formula; symmetry; method; result
ZnCl6; P-1, #2; r2SCAN+rVV10; "⟨q_Bader⟩(Zn) 1.22 e; ⟨q_Bader⟩(Cl) -0.20 e"
ZnAs4; P21/c, #14; r²SCAN; "⟨q_Bader⟩(Zn) 0.65 e; ⟨q_Bader⟩(As) -0.16 e"
ZrCoPdZn; F-43m, #216; r²SCAN; "⟨q_Bader⟩(Zr) 1.60 e; ⟨q_Bader⟩(Co) -0.48 e; ⟨q_Bader⟩(Pd) -1.16 e; ⟨q_Bader⟩(Zn) 0.04 e"
TeF4; P212121, #19; r2SCAN+rVV10; "⟨q_Bader⟩(Te) 2.78 e; ⟨q_Bader⟩(F) -0.70 e"
Ba2BiUSe6; P21/c, #14; r2SCAN+rVV10; "⟨q_Bader⟩(Ba) 1.49 e; ⟨q_Bader⟩(Bi) 1.22 e; ⟨q_Bader⟩(U) 1.97 e; ⟨q_Bader⟩(Se) -1.03 e"
KSrBeCl5; C2/c; r2SCAN+rVV10; "⟨q_Bader⟩(K) 0.88 e; ⟨q_Bader⟩(Sr) 1.63 e; ⟨q_Bader⟩(Be) 1.73 e; ⟨q_Bader⟩(Cl) -0.85 e"
La3Co4Sn13; Pm-3n; r²SCAN; "⟨q_Bader⟩(La) 1.41 e; ⟨q_Bader⟩(Co) -0.53 e; ⟨q_Bader⟩(Sn) -0.16 e"
YNb2B6; P6/mmm, #191; r²SCAN; "⟨q_Bader⟩(Y) 1.55 e; ⟨q_Bader⟩(Nb) 1.39 e; ⟨q_Bader⟩(B) -0.72 e"
K2Na2Sm4Nb2O13; C2/c, #15; r²SCAN; "⟨q_Bader⟩(K) 0.85 e; ⟨q_Bader⟩(Na) 0.87 e; ⟨q_Bader⟩(Sm) 2.19 e; ⟨q_Bader⟩(Nb) 2.70 e; ⟨q_Bader⟩(O) -1.35 e"
ZnScVO4; C2/m, #12; r2SCAN+U; "⟨q_Bader⟩(Zn) 1.34 e; ⟨q_Bader⟩(Sc) 2.07 e; ⟨q_Bader⟩(V) 1.93 e; ⟨q_Bader⟩(O) -1.33 e"
Ru2InP; Pmmn, #59; r²SCAN; "⟨q_Bader⟩(Ru) -0.19 e; ⟨q_Bader⟩(In) 0.46 e; ⟨q_Bader⟩(P) -0.09 e"
hexagonal Mn3Sn; P63/mmc; r²SCAN; "⟨q_Bader⟩(Mn) 0.23 e; ⟨q_Bader⟩(Sn) -0.70 e"